First-principles data

- Zr2Pt2GaSb (I-42d, tetragonal): PBEsol volume 20.3 Å³ per atom
- KNa2BiBr6 (R3, rhombohedral): r²SCAN lowest optical phonon at the zone centre (negative if imaginary) 43.12 cm⁻¹, mean electronic relative permittivity 3.204, long-wavelength refractive index (mean over directions) 1.790, birefringence (extraordinary less ordinary index) -0.011
- ZnAl2GeO6 (R3, rhombohedral): G0W0+BSE refractive index at 589 nm with excitons 1.870
- SrPdPt2O6 (Cmmm): LDA density of states within about 0.2 eV of the Fermi level 0.157 states/eV per atom
- GeN2 (Pa-3, cubic), lattice fixed to that of SiN2: HSE12s calculated band gap 5.88 eV
- Rb3LuCl6 (R-3, rhombohedral): PBEsol formation energy -2.17 eV per atom
- Zr3PdAl3Ge2 (P-62m, hexagonal): PBEsol volume 17.1 Å³ per atom
- Nb2PdNiZn2In2 (P-4m2): r²SCAN (remark: without LO-TO splitting) highest zone-center phonon frequency 226 cm⁻¹
- CaCu2 (Imma, orthorhombic): PBEsol volume 17.7 Å³ per atom
- ordered Cs0.5Rb0.5TlHgS2 (P2, monoclinic), (001) biaxial strain, ε = +1%: PBEsol mean electronic relative permittivity 5.290, long-wavelength refractive index (mean over directions) 2.300
- WMo2Pt (Ama2, orthorhombic): r²SCAN volume 15.5 Å³ per atom
- magnesium indium selenide (MgIn2Se4) (Fd-3m, cubic): PBEsol lowest optical phonon at the zone centre (negative if imaginary) 36.66 cm⁻¹, mean lattice thermal conductivity at 300 K 3.090 W/(m K), mean lattice thermal conductivity at 300 K with a single isotope of each element 3.104 W/(m K)
- MgTiIrIn (F-43m): PET-OMAD-S (machine-learned potential) volume 16.4 Å³ per atom
- TiAgAl6 (P4/mmm, tetragonal), lattice fixed to that of TiCuAl6: PBEsol density of states within about 0.2 eV of the Fermi level 0.573 states/eV per atom
- SiO2 (C2221), +3% uniaxial strain along [001]: PET-MAD-S 1.6 (machine-learned potential) energy relative to the unstrained cell 2.229 meV/atom, uniaxial stress, positive in tension 1.453 GPa
- CuPt-ordered GaP0.5As0.5, (0001) biaxial strain, ε = +1%: r²SCAN energy relative to the unstrained cell 2.283 meV/atom, mean in-plane stress, positive in tension 1.815 GPa
- LiRuF6 (P312, trigonal), (11-20) biaxial strain, ε = +1%: BLYP net magnetic moment 0.38 μB per atom
- CsRb2Br3 (P-3m1): N12 hole mass (harmonic mean over directions) 1.625 m_e, shear modulus (Hill average) 6.06 GPa, Young's modulus (Hill average) 15.37 GPa, elastic constant C11 18.38 GPa, elastic constant C12 6.12 GPa
- Tl2Ga2S3Te (P3m1): LDA calculated smallest direct gap 0.247 eV
- ZrTi3Sb2P2 (P3m1): HSE06 calculated band gap 0.00 eV
- NiRh2Al3 (P-3m1): PBEsol volume 12.8 Å³ per atom
- ordered Mg0.25Zn0.75S0.5Se0.5 (R3m, rhombohedral), uniaxial strain ∥ [0001]: -0.5%: PBEsol static dielectric constant 9.0
- zinc silicate phase II: PBEsol lowest optical phonon at the zone centre (negative if imaginary) 101.2 cm⁻¹, mean lattice thermal conductivity at 300 K 9.506 W/(m K), lattice thermal conductivity across the c axis at 300 K 9.225 W/(m K), lattice thermal conductivity along the c axis at 300 K 10.07 W/(m K), mean lattice thermal conductivity at 300 K with a single isotope of each element 9.726 W/(m K)
- Ca2LaNbO6 (R-3, rhombohedral): B3LYP+SOC calculated smallest direct gap 5.470 eV
- MoNi4 (R-3m): EAM (force field) lowest optical phonon at the zone centre (negative if imaginary) 43.48 cm⁻¹
- Sc2Ni5RhB4 (Cmmm): r²SCAN volume 10.7 Å³ per atom
- La3GeTe2 (P-3m1, trigonal): PET-OMAD-S (machine-learned potential) shear modulus (Hill average) 22.65 GPa, Young's modulus (Hill average) 59.57 GPa, elastic constant C11 84.15 GPa, elastic constant C12 34.77 GPa, elastic constant C13 43.82 GPa, elastic constant C33 70.76 GPa
- BeAg2TiO4 (I-42m, tetragonal): r²SCAN volume 12.0 Å³ per atom
- In5P4Sb (I-4): HSE06 volume 27.3 Å³ per atom
- titanium orthosilicate (TiSiO4) (Cmmm, orthorhombic), strained +1.5% in shear between [010] and [001]: LDA calculated smallest direct gap 0.981 eV
- CuInSe2 (I-42m): PBEsol mean electronic relative permittivity 7.928, long-wavelength refractive index (mean over directions) 2.816 [lab value: CuInSe2 (I-42d): electronic permittivity 8.1; CuInSe2 (chalcopyrite, I-42d): refractive index 2.7 (at 1400 nm, 300 K)]
- ordered CsAgCdTe1.5Se0.5 (C2, monoclinic): PBEsol mean electron effective mass 0.14 electron masses